Simulation summary

## θ-Al2O3, F-H pair (F_O–H_i), in its lowest form at each charge
HSE results
remark: not checked against measurements
change in formation energy at a hydrostatic volume change of -1.5% (charge -2, Fermi level at the valence band top): 204 meV
change in formation energy at -2% biaxial strain in the (001) plane (charge -2, Fermi level at the valence band top): 383 meV
change in formation energy at -1% strain under uniaxial stress along [100] (charge -2, Fermi level at the valence band top): 66 meV
change in formation energy at +1% strain under uniaxial stress along [100] (charge -2, Fermi level at the valence band top): -61 meV

## diamond cubic Si (Fd-3m, No. 227), Te-F pair (Te_Si–F_i), in its lowest form at each charge
HSE results
remark: unreliable, as a carrier is only weakly bound; a charge isn't stable at this strain
change in formation energy at a hydrostatic volume change of -1.5% (charge 0): 182 meV
change in formation energy at a hydrostatic volume change of +1.5% (charge 0): -178 meV
change in formation energy at -2% biaxial strain in the (001) plane in the most favourable orientation (charge 0): 250 meV
change in formation energy at +2% biaxial strain in the (001) plane in the most favourable orientation (charge 0): -388 meV
change in formation energy at -1% strain under uniaxial stress along [110] in the most favourable orientation (charge 0): 53 meV
change in formation energy at +1% strain under uniaxial stress along [110] in the most favourable orientation (charge 0): -112 meV

## wurtzite AlN (P63mc, No. 186), Ru replacing Al, in its lowest form at each charge
HSE results
remark: the spin is unsure; not checked against measurements
change in formation energy at a hydrostatic volume change of -1.5% (charge -1, Fermi level at the valence band top): 127 meV
change in formation energy at a hydrostatic volume change of +1.5% (charge -1, Fermi level at the valence band top): -127 meV
change in formation energy at -2% biaxial strain in the (001) plane (charge -1, Fermi level at the valence band top): 643 meV
change in formation energy at +2% biaxial strain in the (001) plane (charge -1, Fermi level at the valence band top): -692 meV
change in formation energy at -1% strain under uniaxial stress along [100] in the most favourable orientation (charge -1, Fermi level at the valence band top): 120 meV
change in formation energy at +1% strain under uniaxial stress along [100] in the most favourable orientation (charge -1, Fermi level at the valence band top): -129 meV

## monoclinic ZrO2 (P21/c), W on Zr's site, in its lowest form at each charge
HSE results
remark: the supercell may bias an open shell's anisotropy; not checked against measurements
change in formation energy at a hydrostatic volume change of -1.5% (charge +1, Fermi level at the valence band top): -94 meV
change in formation energy at a hydrostatic volume change of +1.5% (charge +1, Fermi level at the valence band top): 82 meV
change in formation energy at -2% biaxial strain in the (001) plane (charge +1, Fermi level at the valence band top): -317 meV
change in formation energy at +2% biaxial strain in the (001) plane (charge +1, Fermi level at the valence band top): 214 meV
change in formation energy at -1% strain under uniaxial stress along [100] (charge +1, Fermi level at the valence band top): -62 meV
change in formation energy at +1% strain under uniaxial stress along [100] (charge +1, Fermi level at the valence band top): 62 meV

## alpha-quartz O2Si, Sc replacing Si, in its lowest form at each charge
HSE results
remark: the supercell may bias an open shell's anisotropy; not checked against measurements
change in formation energy at a hydrostatic volume change of -1.5% (charge 0): 70 meV
change in formation energy at a hydrostatic volume change of +1.5% (charge 0): -67 meV
change in formation energy at -2% biaxial strain in the (001) plane (charge 0): 188 meV
change in formation energy at +2% biaxial strain in the (001) plane (charge 0): -188 meV
change in formation energy at -1% strain under uniaxial stress along [100] in the most favourable orientation (charge 0): -6 meV
change in formation energy at +1% strain under uniaxial stress along [100] in the most favourable orientation (charge 0): -73 meV

## GaInO4Zn (P2/m, No. 10), Li replacing Zn, with its cations ordered, in its lowest form at each charge
HSE results
remark: the supercell may bias an open shell's anisotropy; not checked against measurements
change in formation energy at a hydrostatic volume change of -1.5% (charge +1, Fermi level at the valence band top): 38 meV
change in formation energy at a hydrostatic volume change of +1.5% (charge +1, Fermi level at the valence band top): -48 meV
change in formation energy at -2% biaxial strain in the (001) plane (charge +1, Fermi level at the valence band top): -72 meV
change in formation energy at +2% biaxial strain in the (001) plane (charge +1, Fermi level at the valence band top): 88 meV
change in formation energy at -1% strain under uniaxial stress along [100] (charge +1, Fermi level at the valence band top): -2 meV
change in formation energy at +1% strain under uniaxial stress along [100] (charge +1, Fermi level at the valence band top): 0 meV

## zincblende Si0.5Ge0.5, Mn interstitial, an ordered alloy, in its lowest form at each charge
HSE results
remark: the spin is unsure; not checked against measurements
change in formation energy at a hydrostatic volume change of -1.5% (charge 0): 48 meV
change in formation energy at a hydrostatic volume change of +1.5% (charge 0): -46 meV
change in formation energy at -2% biaxial strain in the (001) plane in the most favourable orientation (charge 0): 36 meV
change in formation energy at -1% strain under uniaxial stress along [110] in the most favourable orientation (charge 0): 8 meV
change in formation energy at +1% strain under uniaxial stress along [110] in the most favourable orientation (charge 0): -41 meV

## 3C-SiC (F-43m), B on Si's site next to a vacancy of C, in its lowest form at each charge
HSE results
remark: not checked against measurements
change in formation energy at a hydrostatic volume change of -1.5% (charge +1, Fermi level at the valence band top): -157 meV
change in formation energy at a hydrostatic volume change of +1.5% (charge +1, Fermi level at the valence band top): 142 meV
change in formation energy at -2% biaxial strain in the (001) plane in the most favourable orientation (charge +1, Fermi level at the valence band top): -240 meV
change in formation energy at +2% biaxial strain in the (001) plane in the most favourable orientation (charge +1, Fermi level at the valence band top): 361 meV
change in formation energy at -1% strain under uniaxial stress along [110] in the most favourable orientation (charge +1, Fermi level at the valence band top): -65 meV
change in formation energy at +1% strain under uniaxial stress along [110] in the most favourable orientation (charge +1, Fermi level at the valence band top): 48 meV

## beta-Si3N4 (P63/m), Y on Si's site, in its lowest form at each charge
HSE results
remark: not checked against measurements
change in formation energy at a hydrostatic volume change of -1.5% (charge -1, Fermi level at the valence band top): 420 meV
change in formation energy at a hydrostatic volume change of +1.5% (charge -1, Fermi level at the valence band top): -415 meV
change in formation energy at -2% biaxial strain in the (001) plane (charge -1, Fermi level at the valence band top): 682 meV
change in formation energy at +2% biaxial strain in the (001) plane (charge -1, Fermi level at the valence band top): -772 meV
change in formation energy at -1% strain under uniaxial stress along [100] in the most favourable orientation (charge -1, Fermi level at the valence band top): 46 meV
change in formation energy at +1% strain under uniaxial stress along [100] in the most favourable orientation (charge -1, Fermi level at the valence band top): -182 meV

## monoclinic HfO2 (P21/c, No. 14), Sn replacing Hf, in its lowest form at each charge
HSE results
remark: not checked against measurements
change in formation energy at a hydrostatic volume change of -1.5% (charge -2, Fermi level at the valence band top): 306 meV
change in formation energy at a hydrostatic volume change of +1.5% (charge -2, Fermi level at the valence band top): -286 meV
change in formation energy at +2% biaxial strain in the (001) plane (charge -2, Fermi level at the valence band top): -574 meV
change in formation energy at -1% strain under uniaxial stress along [100] (charge -2, Fermi level at the valence band top): 163 meV
change in formation energy at +1% strain under uniaxial stress along [100] (charge -2, Fermi level at the valence band top): -168 meV

## beta-Ga2O3 (C2/m, No. 12), Au replacing Ga, in its lowest form at each charge
HSE results
remark: the supercell may bias an open shell's anisotropy; not checked against measurements
change in formation energy at a hydrostatic volume change of -1.5% (charge +1, Fermi level at the valence band top): 101 meV
change in formation energy at a hydrostatic volume change of +1.5% (charge +1, Fermi level at the valence band top): -99 meV
change in formation energy at -2% biaxial strain in the (001) plane (charge +1, Fermi level at the valence band top): 184 meV
change in formation energy at +2% biaxial strain in the (001) plane (charge +1, Fermi level at the valence band top): -96 meV
change in formation energy at -1% strain under uniaxial stress along [100] (charge +1, Fermi level at the valence band top): -12 meV
change in formation energy at +1% strain under uniaxial stress along [100] (charge +1, Fermi level at the valence band top): 14 meV

## alpha-GaN, Ge-F pair (Ge_Ga–F_i), in its lowest form at each charge
HSE results
remark: the pair may not be bound; not checked against measurements
change in formation energy at a hydrostatic volume change of -1.5% (charge +2, Fermi level at the valence band top): 218 meV
change in formation energy at a hydrostatic volume change of +1.5% (charge +2, Fermi level at the valence band top): -211 meV
change in formation energy at -2% biaxial strain in the (001) plane (charge +2, Fermi level at the valence band top): 292 meV
change in formation energy at +2% biaxial strain in the (001) plane (charge +2, Fermi level at the valence band top): -33 meV
change in formation energy at -1% strain under uniaxial stress along [100] in the most favourable orientation (charge +2, Fermi level at the valence band top): 111 meV
change in formation energy at +1% strain under uniaxial stress along [100] in the most favourable orientation (charge +2, Fermi level at the valence band top): 9 meV